First-principles data

Ru(0001), with a full layer of H in fcc hollows, surface Ru atom (bonded to 12 Ru; 2.1 Å below the surface's top heavy atom; one of 16 alike)
functional: PBEsol ΔSCF on r²SCAN+rVV10 geometries
Fermi-referenced Ru 3d5/2 XPS binding energy calibrated to a single measured peak: 280.09 eV
ΔE$_B$(Ru 3d5/2) relative to the substrate line: 0.10 eV